Computed values

compound & symmetry & case & functional & result \\
\hline
CdBa₂N₂ & #139 & - & r2SCAN & calculated Eg 0.6 eV \\
Ba2SrCu3As3 & R32 & +1% uniaxial strain along [11-20], other dimensions held & r2SCAN & ⟨dNN⟩ 2.755 Å; minimum distance from As to its nearest neighbors 2.448 Å; maximum distance from As to its first-shell neighbors 2.511 Å \\